Computed values

IrSi (Pnma), Ti migration by the vacancy mechanism, on Ir's site, paired with a vacancy of Ir, axes b < a < c, rich limits set by the pure elements or spontaneous vacancies, ignoring other compounds by optB86b-vdW on r2SCAN geometries (remark: the same calculation in r2SCAN missed its lab check; an upper bound; diffusion in real samples may be far faster) -> Q with thermal equilibrium vacancies (Ir-rich limit) 4.40 eV, Q with thermal equilibrium vacancies (Si-rich limit) 3.10 eV
amorphous Ga-Zn mixed oxide with a molar Ga-to-Zn ratio of 1:5, Ga atom (bonded to 4 O; 3.82 Å from the defect) at an O vacancy holding one H (charge +1; as H on metal; the missing O was bonded to 1 Ga and 3 Zn; nearest metals Zn at 1.9 Å, Ga at 2.0 Å, Zn at 2.0 Å, Zn at 2.4 Å and Zn at 3.1 Å) by LAK on r2SCAN geometries (remark: such values missed their lab check; a learned potential made the glass) -> ⁷¹Ga quadrupole coupling constant (C_Q) 18.6 MHz
amorphous In-Ga mixed oxide with a molar In-to-Ga ratio of 1:5, O atom (neighbours Ga at 1.83 Å (which has 4 O), Ga at 2.01 Å (5 O), In at 2.24 Å (5 O); 3.27 Å from the defect) at an O vacancy (charge 0; the missing O was bonded to 2 In and 2 Ga; nearest metals In at 2.0 Å, In at 2.0 Å, Ga at 2.1 Å, Ga at 2.5 Å and Ga at 3.1 Å) by r2SCAN with a full core hole (remark: such values missed their lab check; a learned potential made the glass) -> E$_{onset}$(with defect) − E$_{onset}$(without defect) for the same atom's O K-edge absorption -0.47 eV, O K-edge XANES centroid shift (same atom, with defect minus without) 0.14 eV
diamond cubic Si (Fd$\bar{3}$m), complex of a substitutional Sn atom and a substitutional S atom (SnSi–SSi), charge +1, spin 1/2, about C3v symmetry, nucleus: Sn with 3 Si at 2.53 Å and 1 S at 2.65 Å, part of the defect, 4.03 Å from the atom with the most spin by DD-PBE0 on HSE06 geometries (remark: probably depends on the cell's size) -> local spin population from Voronoi analysis 0.063 electrons
gas-phase oxidative addition of H$_2$S to Rh(CH$_2$CHCH$_2$)(CO) to form RhH(CH$_2$CHCH$_2$)(SH)(CO) by transition-state theory with Eckart tunneling on PW6B95-D3(BJ)//ωB97X-D3(BJ) (remark: the same calculation in ωB97M-V missed its lab check on rates; in ωB97M-V at 300 °C it's limited by collisions, so only an upper bound; part of the path wasn't followed, so the barrier may be higher; overstated, as the saddle lies below the reactants; may be far slower at low pressure) -> decadic logarithm of the reaction rate constant in cm³ per molecule per second at 100 °C in the high-pressure limit -9.4, decadic logarithm of the reaction rate constant in cm³ per molecule per second at 200 °C in the high-pressure limit -9.3, decadic logarithm of the reaction rate constant in cm³ per molecule per second at 300 °C in the high-pressure limit -9.3, decadic logarithm of the reaction rate constant in cm³ per molecule per second at 400 °C in the high-pressure limit -9.3
gas-phase proton-transfer reaction TaBr$_5$ + H$_2$O$_2$ → Ta(OOH)Br$_4$ + HBr by ωB97M-V//ωB97X-D3(BJ) (remark: this method missed its lab check on activation energies) -> ΔH‡ (298 K, singlet path, vs. separated reactants) 11.1 kJ/mol
gas-phase formation of Rh(CH$_3$)(CO)$_4$ and GaH(CH$_3$)$_2$ from RhH(CO)$_4$ and Ga(CH$_3$)$_3$ via ligand exchange by transition-state theory with Eckart tunneling on r2SCAN-D4//ωB97X-D3(BJ) (remark: not checked against measurements; a far lower saddle may exist) -> decadic logarithm of the reaction rate constant in cm³ per molecule per second at 100 °C in the high-pressure limit -39.7, decadic logarithm of the reaction rate constant in cm³ per molecule per second at 200 °C in the high-pressure limit -34.5, decadic logarithm of the reaction rate constant in cm³ per molecule per second at 300 °C in the high-pressure limit -31.1, decadic logarithm of the reaction rate constant in cm³ per molecule per second at 400 °C in the high-pressure limit -28.6
polar Pca2₁ phase of Hf$_{0.5}$Zr$_{0.5}$O$_2$ with 3.12 cat.% Be and compensating vacancies on 1.56% of O sites, ε$_{xx}$ = ε$_{yy}$ = 0% referred to the polar phase's (001) plane, this phase's own lowest-energy orientation, one SQS realization, Zr$_{16}$Hf$_{15}$BeO$_{63}$ by r2SCAN+rVV10 -> average AIM (Bader) charge of Be 1.76 e, average AIM (Bader) charge of Hf 2.73 e, average AIM (Bader) charge of Zr 2.69 e, average AIM (Bader) charge of O -1.36 e
cubic RuSi (Pm$\bar{3}$m), under (001)[100] shear, all other stress components relaxed by GGA-PBEsol (remark: the same calculation in r2SCAN missed its lab check; in r2SCAN an instability sets in before the peak) -> ideal shear strength (ISS) taken as the first peak in true stress 26.0 GPa
bixbyite In$_2$O$_3$, complex of an O-site vacancy and N at the O position (VO–NO), total magnetic moment 1 μB for q = +2 and 0 μB for q = +1, metastable configuration at q = +1 by DD-r2SCAN + one-dimensional multiphonon theory with HSE06 coupling (remark: one charge is never the lowest (negative U); the host also self-traps holes; the repulsion is overstated; depends on where the coupling is taken; such values missed their lab check badly, and real capture can be far faster) -> direct non-radiative multiphonon capture cross-section for holes at 300 K, defect initially in charge state +1 3.1e-22 cm²
amorphous Ga-Zn mixed oxide with a molar Ga-to-Zn ratio of 1:2, O atom (bonded to 3 Zn; to 4 Zn without the defect; 3.97 Å from the defect) at an O vacancy with one H 3.9 Å away (charge -1; as H on metal; the missing O was bonded to 1 Ga and 3 Zn; the metals nearest to the vacant site are Zn at 1.5 Å, Zn at 1.6 Å, Zn at 1.8 Å, Zn at 2.0 Å and Zn at 3.3 Å) by LAK on r2SCAN geometries (remark: such values missed their lab check; a learned potential made the glass; metals trap two of the electrons, and in HSE06 such forms are almost never as stable as charge +1) -> C_Q (e²qQ/h) of ¹⁷O 3.98 MHz
bare germanium (001) wafer surface, 2×1 reconstructed, reaction SiHCl3(g) → SiCl3* + H* (dissociative adsorption; SiCl3 goes to the Sn atom and H to the Ge atom) at the two atoms of one dimer (bare Ge and bare Sn), periodic surface cell, 2.56 nm² by rev-vdW-DF2//r2SCAN+rVV10 (remark: not checked against measurements) -> adsorption energy of the reactant before it reacts (negative values mean binding) -0.39 eV, reaction energy ΔE, separated reactants → product -1.07 eV